With MACE-MPA-0+D3(BJ) (machine-learned potential), we obtain for Lu2ScBiO6 [R3, rhombohedral] a volume of 13.7 Å³ per atom.

With LDA, we obtain for CuInSiS4 [I-4] a volume of 20.4 Å³ per atom.

Calculations on Al3PAs2 [Imm2, orthorhombic] (at 4 GPa) with PBEsol yield a volume of 21.0 Å³ per atom.

Calculations on Cr2Pd [P4/nmm, tetragonal] (at 2 GPa) with MS-B86bl yield a volume of 12.4 Å³ per atom.

With r2SCAN, we obtain for LaIr2Al3 [P6/mmm, hexagonal] a volume of 18.1 Å³ per atom.

With r2SCAN+rVV10, we obtain for Sn5Se3Te2 [C2/m, monoclinic] a volume of 28.7 Å³ per atom.

With r2SCAN+SOC, we obtain for CsKAuAs [Ama2, orthorhombic] a volume of 33.7 Å³ per atom.

With SOGGA11, we obtain for Nb4Ir [I4/m, tetragonal] a volume of 16.9 Å³ per atom.